Task: estimate the optB88-vdW//rev-vdW-DF2 result for the reaction cyclo[CCHCHCHCH]* → cyclo[CCCHCHCH]* + H* on Si-terminated C49-TiSi2(021) (axes a < c < b) (remark: not checked against measurements).
Answer: energy change of the surface reaction, each species adsorbed on its own -0.40 eV

Task: estimate the r²SCAN+rVV10//rev-vdW-DF2 result for the reaction Si(CH3)(N(CH3)2)* → SiN(CH3)2* + CH3* on Mo(110) (remark: not checked against measurements).
Answer: energy change of the surface reaction, each species adsorbed on its own -0.31 eV

Q: What does rev-vdW-DF2//r²SCAN+rVV10 give for the reaction SiMe2(NMe2)2 → C6H17N2Si* + H* (by C-H scission; SiMe2(NMe2)2 = bis(dimethylamino)dimethylsilane) on clean Co(0001) surface (0.84 nm² cell) (remark: not checked against measurements)?
A: The E(adsorbed products) − E(separated reactants), with the surface annealed is -1.27 eV.

Task: estimate the rev-vdW-DF2 result for the reaction Ir(Me-amd)* + O* → Ir(CH3NC(CH3)NCH2)* + OH* on Ir(111) (Me-amd: N,N'-dimethylacetamidinate) (remark: this method puts whole depositions too far uphill).
Answer: energy change of the surface reaction, each species adsorbed on its own 0.04 eV

Q: What does rev-vdW-DF2//r²SCAN+rVV10 give for the etch step (*Si)SiHCl2 → *SiH + SiCl2(g) (SiCl2 leaving) on H-Si(111) surface with each top Si atom singly terminated (1.15 nm² cell) (remark: r2SCAN+rVV10 missed its lab check on desorption)?
A: The reaction energy for infinitely separated products is 1.75 eV and the E_des of the gaseous product is 0.35 eV.

Q: What does RPBE//rev-vdW-DF2 give for the reaction RuO3* → RuO2* + O* on Ru(10-11) (remark: this method puts whole depositions too far uphill)?
A: The energy change of the surface reaction, each species adsorbed on its own is -1.36 eV.

Task: estimate the rev-vdW-DF2 result for the reaction CH3CH2CH2* → CH3CH2CH* + H* on N-terminated ε-TaN(10-11) (remark: not checked against measurements).
Answer: energy change of the surface reaction, each species adsorbed on its own -0.54 eV

Q: What does RPBE//rev-vdW-DF2 give for the loss of one H atom from adsorbed SiHI to the Cu(111) surface, leaving SiI* and H* (remark: not checked against measurements)?
A: The energy change of the surface reaction, each species adsorbed on its own is -0.12 eV.

Task: estimate the optB88-vdW//r²SCAN+rVV10 result for the reaction [C2H5O]* + MoOCl4 → Cl* + [C2H5O]MoOCl3 at a full inhibitor layer of ethanol (bound by EtOH + OH* → C2H5O* + H2O; 3.4 per nm²) on amorphous SiO₂ surface with an OH density of 4.1 nm⁻² (1.45 nm² cell) (remark: not checked against measurements; one patch of a glass that a learned potential made; the slab has a lower form).
Answer: reaction energy before product desorption, relative to the separated reactants -0.61 eV and energy of the separated products relative to the separated reactants 0.11 eV

Task: estimate the optB88-vdW//r²SCAN+rVV10 result for the reaction aniline → NHPh* + H* (by N-H scission) on pristine (110) surface of NiAl (0.92 nm² cell) (remark: not checked against measurements).
Answer: reaction energy before product desorption, relative to the separated reactants -0.80 eV

Q: What does rev-vdW-DF2 give for the surface reaction SiI₃OH_ads → SiI₃_ads + OH_ads on tetragonal MoSi₂(112), Si termination (remark: not checked against measurements)?
A: The energy change of the surface reaction, each species adsorbed on its own is -1.27 eV.

Task: estimate the optB88-vdW//rev-vdW-DF2 result for the surface step BHOC(CF₃)(CHC(CF₃)(O))* → BOC(CF₃)(CHC(CF₃)(O))* + H* on the Rh(211) surface (remark: not checked against measurements).
Answer: energy change of the surface reaction, each species adsorbed on its own -0.80 eV

Task: estimate the r²SCAN+rVV10//rev-vdW-DF2 result for the reaction SiHN(C(CH3)(NCH3))(CH3)* → SiN(C(CH3)(NCH3))(CH3)* + H* on Co/Si-terminated CoSi(100) (remark: not checked against measurements; the slab's lower magnetic state isn't used).
Answer: energy change of the surface reaction, each species adsorbed on its own 0.33 eV

Q: What does r²SCAN+rVV10 give for the reaction Si-CH3 + H2 → Si-H + CH4 of one molecule with one Si-CH3 bond in low-k organosilicate glass (SiCOH) with a 1:3 CH3:Si ratio (Si₃₀C₁₀O₅₅H₃₀ supercell) (at one 1.83 Å bond picked as typical, with the attacked Si bonded to 3 O and 1 C, and the leaving C to 3 H and 1 Si at angles of 109°, 111° and 113° to the bond) (remark: this method missed its lab check on reaction energies; the glass is a bond-switching model)?
A: The final-state energy relative to the free reactant molecule and pristine glass (by-product in the gas phase, negative if exoergic) is 0.01 eV.

Task: estimate the RPBE//rev-vdW-DF2 result for HF* + * → F* + H* on Al-terminated Al₃Ta(110), with * a surface site (remark: not checked against measurements).
Answer: energy change of the surface reaction, each species adsorbed on its own -1.12 eV

Q: What does optB88-vdW//r²SCAN+rVV10 give for the reaction [C2H2N3]* + Ru(tmm)(CO)3 → [C2H2N3]Ru(tmm)(CO)2* + CO (Ru(tmm)(CO)3 = tricarbonyl(trimethylenemethane)ruthenium) at a full inhibitor layer of 1,2,4-triazole (bound by triazole + NH2* → C2H2N3* + NH3; 3.4 per nm²), less one molecule per cell, on amorphous Si3N4 with 4.3 NH2 and 4.3 NH per nm² (1.16 nm² cell) (remark: not checked against measurements; its edge-sharing tetrahedra may be unusually reactive; one patch of a glass that a learned potential made; the separated products may be too high; the slab has a lower form)?
A: The energy of the separated products relative to the separated reactants is 0.25 eV.

Task: estimate the optB88-vdW//rev-vdW-DF2 result for the reaction C2H4* → 2 CH2* on Si-terminated CoSi2(111) (remark: not checked against measurements).
Answer: energy change of the surface reaction, each species adsorbed on its own -0.08 eV

Q: What does RPBE//rev-vdW-DF2 give for the reaction Ti(N(CH3)2)2(Cp)* → Ti(N(CH3)2)(Cp)* + N(CH3)2* on Si-terminated TiSi(210) (axes b < c < a) (remark: this method puts whole depositions too far uphill)?
A: The energy change of the surface reaction, each species adsorbed on its own is -0.37 eV.

Task: estimate the optB88-vdW//rev-vdW-DF2 result for Al(CH₃)₂ClF* → Al(CH₃)₂F* + Cl* on the Al-terminated RuAl(100) surface (remark: this method puts whole depositions too far uphill).
Answer: energy change of the surface reaction, each species adsorbed on its own 0.03 eV

Task: estimate the RPBE//r²SCAN+rVV10 result for the etch step *OH + *OH → *O + H2O(g) (H2O forming from OH and a neighbouring OH; once the site has reacted with 2 HBr) on clean α-Al₂O₃(0001) surface (1.37 nm² cell) (remark: not checked against measurements; may include halogens' moves to other cations; other bonds change too; the initial surface may have a lower form).
Answer: reaction energy (to the separated products, at the best site found) 1.51 eV

Task: estimate the r²SCAN+rVV10//rev-vdW-DF2 result for the reaction Mo(NH2)Br4* → Mo(NH)Br4* + H* on Mo/N-terminated β-Mo2N(001) (remark: this method puts whole depositions too far uphill; may include the slab's own magnetism).
Answer: energy change of the surface reaction, each species adsorbed on its own 0.31 eV

Q: What does rev-vdW-DF2//r²SCAN+rVV10 give for the reaction [C2H5S]* + HfCl4 → Cl* + [C2H5S]HfCl3 at a full inhibitor layer of diethyl disulfide (bound by Et2S2 → 2 C2H5S*; 2.7 per nm²) on clean W(110) surface (1.48 nm² cell) (remark: not checked against measurements)?
A: The reaction energy before product desorption, relative to the separated reactants is -0.28 eV and the energy of the separated products relative to the separated reactants is 0.96 eV.

Q: What does optB88-vdW//rev-vdW-DF2 give for CH₃O* dissociation to CH₃* + O* on the RhAl(110) surface exposing both Al and Rh (remark: not checked against measurements)?
A: The energy change of the surface reaction, each species adsorbed on its own is -0.28 eV.

Q: What does RPBE//rev-vdW-DF2 give for the reaction CH3C(O)CHC(CH2)O* → CH3CCHC(CH2)O* + O* on Al/Co-terminated CoAl(110) (remark: not checked against measurements)?
A: The energy change of the surface reaction, each species adsorbed on its own is -0.20 eV.